{"formula": "ReNCl4 (rhenium nitride tetrachloride)", "sg": "No. 79", "case": "C dopant on a N site, on 1 of 4 sublattice sites", "xc": "r²SCAN+rVV10", "total spin magnetic moment of the cell [Bohr magnetons]": 1, "largest local magnetic moment (spin contribution) [Bohr magnetons]": 0.223}
{"formula": "ordered MnZr0.5Ti0.5O3", "sg": "No. 146", "case": "neutral O interstitial, calculated in a cell of 40 atoms", "xc": "DFT (PBEsol)", "total spin magnetic moment of the cell [Bohr magnetons]": 0.000, "largest local magnetic moment (spin contribution) [Bohr magnetons]": 3.797}
{"formula": "ordered CaW0.5Mo0.5O4", "sg": "No. 5", "case": "N dopant on an O site (site 1 of 4), 12.5% N doping", "xc": "LAK", "total spin magnetic moment of the cell [Bohr magnetons]": 1, "largest local magnetic moment (spin contribution) [Bohr magnetons]": 0.552}
{"formula": "ordered Sr0.5Ca0.5F2", "sg": "No. 123", "case": "neutral Ca vacancy, calculated in a cell of 48 atoms", "xc": "DFT (r2SCAN)", "total spin magnetic moment of the cell [Bohr magnetons]": 2, "largest local magnetic moment (spin contribution) [Bohr magnetons]": 0.177}
{"formula": "tetragonal germanium oxide", "case": "Fe dopant on a Ge site, on 1 of 8 sublattice sites", "xc": "DFT (PBE)", "total spin magnetic moment of the cell [Bohr magnetons]": 2, "largest local magnetic moment (spin contribution) [Bohr magnetons]": 1.687}
{"formula": "ordered Hf0.5Zr0.5SSe", "sg": "No. 156", "case": "N dopant on a S site (next to 3 Zr), on 1 of 8 sublattice sites", "xc": "DFT-LDA", "remark": "doubtful", "total spin magnetic moment of the cell [Bohr magnetons]": 0.000, "largest local magnetic moment (spin contribution) [Bohr magnetons]": 0.000}
{"formula": "layered lithium cobaltate", "sg": "No. 166", "case": "neutral Co vacancy, calculated in a cell of 28 atoms", "xc": "DFT (PBEsol)", "total spin magnetic moment of the cell [Bohr magnetons]": 3, "largest local magnetic moment (spin contribution) [Bohr magnetons]": 0.341}
{"formula": "ordered BaZr0.5Ti0.5O3", "sg": "No. 25", "case": "In dopant on a Ti site, on 1 of 4 sublattice sites", "xc": "DFT (PBEsol)", "remark": "doubtful: the moment doesn't fit the electron count, so bands are partly filled on this k-mesh", "total spin magnetic moment of the cell [Bohr magnetons]": 0.734, "largest local magnetic moment (spin contribution) [Bohr magnetons]": 0.066}